First-principles data

Calculations on a (10-10)-oriented surface of C2TlZr3 (P63/mmc, #194) with DFT-r2SCAN yield a surface energy of 1.87 J/m².
With DFT-r2SCAN, we obtain for AsSnTe3 (R3m, #160) a formation energy of -0.07 eV per atom.
Calculations on a (100)-oriented surface of ZrSiO4 (zirconium silicate) (I41/amd, #141) with the study of adsorption in HSE06+D4 (starting from r²SCAN's structures) yield an adsorption energy of H2O by HSE06+D4 of -1.06 eV.
With r²SCAN+rVV10, we obtain for Ga7AlP8 (F-43m) a net magnetic moment of 0.00 μB per atom.
With r²SCAN+rVV10, we obtain for BiInRb (P4/nmm, #129) a bulk modulus of 20 GPa.
Calculations on KSb2Se4 (P-1, #2) with r²SCAN+rVV10 yield a bulk modulus of 21 GPa.
With DFT-r2SCAN, we obtain for a (101)-oriented surface of Ta5W (C2/m, #12) a surface energy of 2.72 J/m².
With DFT-r2SCAN, we obtain for SrUO4 (strontium uranate) (Pbcm, #57) a formation energy of -3.43 eV per atom. Experimentally, it has a formation enthalpy of -1990.8 kJ/mol (β, 298 K).